{"compound": "α-cristobalite SiO2(101) with 2.4 OSiMe3 and 2.4 OH per nm²", "system": "C atom (bonded to 2 H, C and Al; C-C 1.53 Å, C-Al 1.98 Å) of intact adsorbed AlEt3, coverage 0.61 per nm²", "method": "r2SCAN+rVV10", "remark": "one of several forms of this termination", "interatomic distance between bonded C and H atoms [Å]": 1.10, "z coordinate relative to the highest non-hydrogen atom of the slab without adsorbate [Å]": -1.5}